DFT results

Within a calculation of effective masses (r²SCAN on HSE06's structure, without spin-orbit coupling), Tl4SiS4 (Cc) is found to have an energy separation between the CBM and the opposite-spin conduction band edge of 0.00 eV, an energy of the next band above the CBM at the same k-point, relative to the CBM of 0.05 eV, a minimum splitting between the top two valence bands near the VBM of 0.23 eV, a smallest principal effective mass of holes of 0.71 m0, a hole effective mass in the heaviest direction of 2.56 m0 and a splitting between the spin-up and spin-down valence band maxima of 0.00 eV.
ordered ZnTe0.75Se0.25 (P-43m) was studied in a calculation of effective masses (r²SCAN on HSE06's structure, without spin-orbit coupling), where its energy separation between the CBM and the opposite-spin conduction band edge equals 0.00 eV, its energy of the next band above the CBM at the same k-point, relative to the CBM equals 1.30 eV, its minimum splitting between the top two valence bands near the VBM equals 0.00 eV, its smallest principal effective mass of holes equals 0.55 m0, its hole effective mass in the heaviest direction equals 0.55 m0 and its splitting between the spin-up and spin-down valence band maxima equals 0.00 eV.
Zr7O11N2 (P1) was studied in a calculation of effective masses (r²SCAN on HSE06's structure, without spin-orbit coupling), where its energy separation between the CBM and the opposite-spin conduction band edge equals 0.00 eV, its energy of the next band above the CBM at the same k-point, relative to the CBM equals 0.19 eV, its minimum splitting between the top two valence bands near the VBM equals 0.07 eV, its smallest principal effective mass of holes equals 3.83 m0, its splitting between the spin-up and spin-down valence band maxima equals 0.00 eV and its energy separation between the highest and second-highest valence bands at the VBM k-point equals 0.27 eV.
Within a calculation of effective masses (r²SCAN on HSE06+D3's structure, without spin-orbit coupling), alpha-ZnCl2 is found to have an energy separation between the CBM and the opposite-spin conduction band edge of 0.00 eV, an energy of the next band above the CBM at the same k-point, relative to the CBM of 2.14 eV, a minimum splitting between the top two valence bands near the VBM of 0.00 eV, a smallest principal effective mass of holes of 1.96 m0, a hole effective mass in the heaviest direction of 2.03 m0 and a splitting between the spin-up and spin-down valence band maxima of 0.00 eV.
alpha-Sr3(PO4)2 was studied in a calculation of effective masses (r²SCAN on HSE06's structure, without spin-orbit coupling), where its energy separation between the CBM and the opposite-spin conduction band edge equals 0.00 eV, its energy of the next band above the CBM at the same k-point, relative to the CBM equals 0.58 eV, its minimum splitting between the top two valence bands near the VBM equals 0.00 eV, its smallest principal effective mass of holes equals 1.72 m0, its hole effective mass in the heaviest direction equals 4.94 m0 and its splitting between the spin-up and spin-down valence band maxima equals 0.00 eV.
the gallium sulfide Ga2S5 (C2/c) was studied in a calculation of effective masses (r²SCAN on HSE06+D3's structure, without spin-orbit coupling), where its energy separation between the CBM and the opposite-spin conduction band edge equals 0.00 eV, its energy of the next band above the CBM at the same k-point, relative to the CBM equals 0.02 eV, its minimum splitting between the top two valence bands near the VBM equals 0.00 eV, its smallest principal effective mass of holes equals 0.86 m0, its hole effective mass in the heaviest direction equals 28.25 m0 and its splitting between the spin-up and spin-down valence band maxima equals 0.00 eV.
the magnesium sulfide MgS (F-43m) was studied in a calculation of effective masses (r²SCAN on HSE06's structure, without spin-orbit coupling), where its energy separation between the CBM and the opposite-spin conduction band edge equals 0.00 eV, its energy of the next band above the CBM at the same k-point, relative to the CBM equals 4.44 eV, its minimum splitting between the top two valence bands near the VBM equals 0.00 eV, its smallest principal effective mass of holes equals 1.58 m0, its hole effective mass in the heaviest direction equals 1.58 m0 and its splitting between the spin-up and spin-down valence band maxima equals 0.00 eV.
Within a calculation of effective masses (r²SCAN on HSE06's structure, without spin-orbit coupling), the potassium indium bromide KInBr4 (Pnna) is found to have an energy separation between the CBM and the opposite-spin conduction band edge of 0.00 eV, an energy of the next band above the CBM at the same k-point, relative to the CBM of 0.37 eV, a minimum splitting between the top two valence bands near the VBM of 0.00 eV, a smallest principal effective mass of holes of 2.35 m0, a hole effective mass in the heaviest direction of 11.85 m0 and a splitting between the spin-up and spin-down valence band maxima of 0.00 eV.
Within a calculation of effective masses (r²SCAN on HSE06's structure, without spin-orbit coupling), In3AsP2 (Cc) is found to have an energy separation between the CBM and the opposite-spin conduction band edge of 0.00 eV, an energy of the next band above the CBM at the same k-point, relative to the CBM of 0.89 eV, a minimum splitting between the top two valence bands near the VBM of 0.00 eV, a smallest principal effective mass of holes of 0.42 m0, a hole effective mass in the heaviest direction of 0.51 m0 and a splitting between the spin-up and spin-down valence band maxima of 0.00 eV.
Mg2VN3 (Cmc21) was studied in a calculation of effective masses (r²SCAN on HSE06's structure, without spin-orbit coupling), where its energy separation between the CBM and the opposite-spin conduction band edge equals 0.00 eV, its energy of the next band above the CBM at the same k-point, relative to the CBM equals 0.16 eV, its minimum splitting between the top two valence bands near the VBM equals 0.00 eV, its smallest principal effective mass of holes equals 0.80 m0, its hole effective mass in the heaviest direction equals 4.31 m0 and its splitting between the spin-up and spin-down valence band maxima equals 0.00 eV.
ordered In0.25Al0.75N (Cm) was studied in a calculation of effective masses (r²SCAN on HSE06's structure, without spin-orbit coupling), where its energy separation between the CBM and the opposite-spin conduction band edge equals 0.00 eV, its energy of the next band above the CBM at the same k-point, relative to the CBM equals 2.18 eV, its minimum splitting between the top two valence bands near the VBM equals 0.14 eV, its smallest principal effective mass of holes equals 0.62 m0, its hole effective mass in the heaviest direction equals 40.51 m0 and its splitting between the spin-up and spin-down valence band maxima equals 0.00 eV.
Within a calculation of effective masses (r²SCAN on HSE06's structure, without spin-orbit coupling), ordered CdTe0.25S0.75 (R3m) is found to have an energy separation between the CBM and the opposite-spin conduction band edge of 0.00 eV, an energy of the next band above the CBM at the same k-point, relative to the CBM of 1.41 eV, a minimum splitting between the top two valence bands near the VBM of 0.00 eV, a smallest principal effective mass of holes of 0.50 m0, a splitting between the spin-up and spin-down valence band maxima of 0.00 eV and an energy separation between the highest and second-highest valence bands at the VBM k-point of 0.00 eV.
the strontium tungsten oxide Sr3WO6 (P2_1/c) was studied in a calculation of effective masses (r²SCAN on HSE06's structure, without spin-orbit coupling), where its energy separation between the CBM and the opposite-spin conduction band edge equals 0.00 eV, its energy of the next band above the CBM at the same k-point, relative to the CBM equals 0.25 eV, its minimum splitting between the top two valence bands near the VBM equals 0.00 eV, its smallest principal effective mass of holes equals 4.31 m0, its hole effective mass in the heaviest direction equals 9.47 m0 and its splitting between the spin-up and spin-down valence band maxima equals 0.00 eV.
LuAsO4 (I4_1/amd) was studied in a calculation of effective masses (r²SCAN on HSE06's structure, without spin-orbit coupling), where its energy separation between the CBM and the opposite-spin conduction band edge equals 0.00 eV, its energy of the next band above the CBM at the same k-point, relative to the CBM equals 2.22 eV, its minimum splitting between the top two valence bands near the VBM equals 0.00 eV, its smallest principal effective mass of holes equals 2.88 m0, its hole effective mass in the heaviest direction equals 5.31 m0 and its splitting between the spin-up and spin-down valence band maxima equals 0.00 eV.
Within a calculation of effective masses (r²SCAN on HSE06's structure, without spin-orbit coupling), SrNb2Sb2O9 (I4/mmm) is found to have an energy separation between the CBM and the opposite-spin conduction band edge of 0.00 eV, an energy of the next band above the CBM at the same k-point, relative to the CBM of 0.04 eV, a minimum splitting between the top two valence bands near the VBM of 0.00 eV, a smallest principal effective mass of holes of 2.97 m0, a hole effective mass in the heaviest direction of 14.82 m0 and a splitting between the spin-up and spin-down valence band maxima of 0.00 eV.
Within a calculation of effective masses (r²SCAN on HSE06's structure, without spin-orbit coupling), KNbOI4 (C2) is found to have an energy separation between the CBM and the opposite-spin conduction band edge of 0.00 eV, an energy of the next band above the CBM at the same k-point, relative to the CBM of 1.37 eV, a minimum splitting between the top two valence bands near the VBM of 0.13 eV, a smallest principal effective mass of holes of 0.61 m0, a hole effective mass in the heaviest direction of 32.53 m0 and a splitting between the spin-up and spin-down valence band maxima of 0.00 eV.
Within a calculation of effective masses (r²SCAN on HSE06's structure, without spin-orbit coupling), CuAu-ordered In0.5Al0.5As is found to have an energy separation between the CBM and the opposite-spin conduction band edge of 0.00 eV, an energy of the next band above the CBM at the same k-point, relative to the CBM of 0.84 eV, a minimum splitting between the top two valence bands near the VBM of 0.00 eV, a smallest principal effective mass of holes of 0.37 m0, a hole effective mass in the heaviest direction of 0.50 m0 and a splitting between the spin-up and spin-down valence band maxima of 0.00 eV.
NbSiO4 (I4_1/amd) was studied in a calculation of effective masses (r²SCAN on HSE06's structure, without spin-orbit coupling), where its energy separation between the CBM and the opposite-spin conduction band edge equals 0.00 eV, its energy of the next band above the CBM at the same k-point, relative to the CBM equals 0.00 eV, its smallest principal effective mass of holes equals 1.31 m0, its hole effective mass in the heaviest direction equals 3.47 m0 and its splitting between the spin-up and spin-down valence band maxima equals 0.00 eV.
Within a calculation of effective masses (r²SCAN on HSE06's structure, without spin-orbit coupling), zinc blende MgSe (F-43m) is found to have an energy separation between the CBM and the opposite-spin conduction band edge of 0.00 eV, an energy of the next band above the CBM at the same k-point, relative to the CBM of 4.47 eV, a minimum splitting between the top two valence bands near the VBM of 0.00 eV, a smallest principal effective mass of holes of 1.32 m0, a hole effective mass in the heaviest direction of 1.32 m0 and a splitting between the spin-up and spin-down valence band maxima of 0.00 eV.
Ga2GeTe (I-42d) was studied in a calculation of effective masses (r²SCAN on HSE06's structure, without spin-orbit coupling), where its energy separation between the CBM and the opposite-spin conduction band edge equals 0.00 eV, its energy of the next band above the CBM at the same k-point, relative to the CBM equals 0.72 eV, its minimum splitting between the top two valence bands near the VBM equals 0.00 eV, its smallest principal effective mass of holes equals 0.31 m0, its hole effective mass in the heaviest direction equals 0.37 m0 and its splitting between the spin-up and spin-down valence band maxima equals 0.00 eV.
the barium zinc chloride BaZnCl4 (Pnna) was studied in a calculation of effective masses (r²SCAN on HSE06's structure, without spin-orbit coupling), where its energy separation between the CBM and the opposite-spin conduction band edge equals 0.00 eV, its energy of the next band above the CBM at the same k-point, relative to the CBM equals 0.66 eV, its minimum splitting between the top two valence bands near the VBM equals 0.00 eV, its smallest principal effective mass of holes equals 4.71 m0, its hole effective mass in the heaviest direction equals 6.22 m0 and its splitting between the spin-up and spin-down valence band maxima equals 0.00 eV.
Within a calculation of effective masses (r²SCAN on HSE06's structure, without spin-orbit coupling), the calcium niobium oxide Ca4Nb2O9 (P-3c1) is found to have an energy separation between the CBM and the opposite-spin conduction band edge of 0.00 eV, an energy of the next band above the CBM at the same k-point, relative to the CBM of 0.03 eV, a minimum splitting between the top two valence bands near the VBM of 0.00 eV, a smallest principal effective mass of holes of 24.52 m0, a splitting between the spin-up and spin-down valence band maxima of 0.00 eV and an energy separation between the highest and second-highest valence bands at the VBM k-point of 0.04 eV.